SG4 predicts that a carbon-for-phosphorus substitution (site 1 of 2) in Ga$_5$P$_2$AsSb$_2$ (C2) (1 out of 6) has a theoretical E$_{gap}$ (HOMO-LUMO) of 0.000 eV.

DFT-PBEsol gives a gallium-for-tin substitution (site 3 of 4) in Sn$_4$Si$_4$CGe$_7$ (Cm) (Ga doping level: 12.5%) a theoretical E$_{gap}$ (HOMO-LUMO) of 0.000 eV.

DFT (LDA) gives an indium-for-tellurium substitution in SnTeS$_4$ (Pmn2$_1$) (1 out of 4) a theoretical E$_{gap}$ (HOMO-LUMO) of 0.000 eV.

DFT-HSE06 gives an arsenic-for-sulfur substitution (site 4 of 4) in Cd$_4$HgS$_4$Se (P1) (1 out of 16) (remark: doubtful: a missing or small moment may come from starting with too little spin, or none) a theoretical E$_{gap}$ (HOMO-LUMO) of 0.000 eV.

r2SCAN+rVV10 predicts that a N_O center in RuScSr2O6 (#148) (1 of 18 replaced) (remark: not the ground state) has a theoretical E$_{gap}$ (HOMO-LUMO) of 0.182 eV.

DFT-r2SCAN predicts that Pt substituting for W in hexagonal WSi2 (P6222) (1 in 9) has a theoretical E$_{gap}$ (HOMO-LUMO) of 0.000 eV.

DFT-r2SCAN predicts that a neutral cadmium-on-potassium antisite defect (6-fold site) in K$_2$Cd$_3$SnP$_4$ (P1) (30-atom simulation cell) has a theoretical E$_{gap}$ (HOMO-LUMO) of 0.000 eV.

WC gives an aluminum-for-zinc substitution (site 1 of 2) in MgCd$_3$Zn$_2$O$_6$ (Pm) (1 out of 4) a theoretical E$_{gap}$ (HOMO-LUMO) of 0.000 eV.

DFT (LDA) predicts that a phosphorus-for-sulfur substitution (site 2 of 2) in Ge$_3$S$_2$Se (P2$_1$/m) (1 out of 8) has a theoretical E$_{gap}$ (HOMO-LUMO) of 0.000 eV.

OFR2 predicts that chalcopyrite zinc tin arsenide has a theoretical E$_{gap}$ (HOMO-LUMO) of 0.077 eV.

DFT-HSE06 predicts that 3R graphite (carbon) (remark: doubtful: the k-points may have missed a band edge, or a crossing of bands) has a theoretical E$_{gap}$ (HOMO-LUMO) of 0.066 eV.

evGW0@r2SCAN predicts that P substituting for O (site 2 of 8) in Hf3ZrO8 (Pm) (1 in 16) has a theoretical E$_{gap}$ (HOMO-LUMO) of 1.552 eV.

DFT-HSE06 gives Pd substituting for Mo in scheelite-type CaMoO4 (I41/a) (1 in 4) a theoretical E$_{gap}$ (HOMO-LUMO) of 2.247 eV.

LC-ωPBE predicts that a Si_N center in AuLi7N2 (#65) (1 of 12 replaced) (remark: doubtful: the moment doesn't fit the electron count, so bands are partly filled on this k-mesh) has a theoretical E$_{gap}$ (HOMO-LUMO) of 0.000 eV, a net spin magnetization integrated over the cell of 0.750 μ_B and a maximum atom-resolved spin moment of 0.115 μ_B.

OFR2 predicts that a neutral arsenic-on-aluminum antisite defect (site 3 of 6) in GaAl$_6$PAs$_6$ (R3m) (42-atom simulation cell) has a theoretical E$_{gap}$ (HOMO-LUMO) of 0.454 eV.

DFT (LDA) gives an iridium-for-zinc substitution in stannite-type Cu$_2$ZnGeTe$_4$ (1 out of 5) a theoretical E$_{gap}$ (HOMO-LUMO) of 0.000 eV.

DFT-PBEsol gives a germanium-for-tin substitution in PbSnSSe (R$\bar{3}$m) (1 out of 8) a theoretical E$_{gap}$ (HOMO-LUMO) of 0.025 eV.

DFT-HSE06 gives a neutral vacancy on the gallium sublattice (site 4 of 5) in Ga$_5$Al$_2$Sb$_7$ (R3m) (42-atom simulation cell) (remark: doubtful: a hybrid seldom loses a moment, so this one has probably kept a false state from its start) a theoretical E$_{gap}$ (HOMO-LUMO) of 0.000 eV, a net spin magnetization integrated over the cell of 0.000 μ_B and a maximum atom-resolved spin moment of 0.000 μ_B.

GW (G₀W₀@r2SCAN) gives a neutral vacancy on the chlorine sublattice in bis(hydrazine)manganese(II) chloride (C2/m) (45-atom simulation cell) a theoretical E$_{gap}$ (HOMO-LUMO) of 1.755 eV.

rSCAN gives Sn$_4$GeTe$_5$ (C2/m) a theoretical E$_{gap}$ (HOMO-LUMO) of 0.141 eV.

DFT-PBEsol gives a chlorine-for-selenium substitution (next to 1 Cd, 2 Pb and 3 Sn) in PbCdSn$_2$Se$_4$ (P2/m) (1 out of 16) a theoretical E$_{gap}$ (HOMO-LUMO) of 0.000 eV.

TM predicts that Tl$_4$PbTe$_3$ (I4/mcm) has a theoretical E$_{gap}$ (HOMO-LUMO) of 0.099 eV.

r2SCAN+rVV10 gives a neutral vacancy on the germanium sublattice in SnGeSi$_{10}$ (P3m1) (48-atom simulation cell) a theoretical E$_{gap}$ (HOMO-LUMO) of 0.000 eV.

DFT-PBEsol predicts that a neutral Li interstitial in Cd6HgSe7 (R3m) (42-atom cell) has a theoretical E$_{gap}$ (HOMO-LUMO) of 0.000 eV.

DD-RSH-CAM gives an aluminum-for-germanium substitution (site 1 of 2) in Hf$_3$Ge$_3$N$_8$ (C2) (1 out of 6) a theoretical E$_{gap}$ (HOMO-LUMO) of 0.000 eV, a net spin magnetization integrated over the cell of 1 μ_B and a maximum atom-resolved spin moment of 0.265 μ_B.

DFT-PBEsol gives an arsenic-for-sulfur substitution (site 1 of 2) in Cu$_2$Ga$_2$S$_3$Te (C2) (1 out of 12) a theoretical E$_{gap}$ (HOMO-LUMO) of 0.000 eV.

DFT-HSE06 gives a neutral Al vacancy (site 1 of 2) in Sc2Al3N5 (Imm2) (50-atom cell) a theoretical E$_{gap}$ (HOMO-LUMO) of 1.331 eV, a net spin magnetization integrated over the cell of 3 μ_B and a maximum atom-resolved spin moment of 0.600 μ_B.

DFT-PBEsol gives a tungsten-for-iron substitution (site 1 of 2) in iron disilicide (Cmce) (W doping level: 6.25%) a theoretical E$_{gap}$ (HOMO-LUMO) of 0.280 eV.

DFT-HSE06 predicts that Ga$_3$AlAs$_2$Sb$_2$ (P1) has a theoretical E$_{gap}$ (HOMO-LUMO) of 0.092 eV.

DFT-PBEsol gives a titanium-for-zirconium substitution in ZrMoO$_4$ (I4$_1$/amd) (1 out of 4) a theoretical E$_{gap}$ (HOMO-LUMO) of 0.129 eV.

DFT-r2SCAN predicts that Se substituting for Sb (site 1 of 4) in In3AlAs2Sb2 (Cm) (1 in 8) has a theoretical E$_{gap}$ (HOMO-LUMO) of 0.000 eV.

LAK predicts that a neutral vacancy on the tin sublattice in Sr$_6$SiSn$_2$ (P31m) (27-atom simulation cell) has a theoretical E$_{gap}$ (HOMO-LUMO) of 0.000 eV.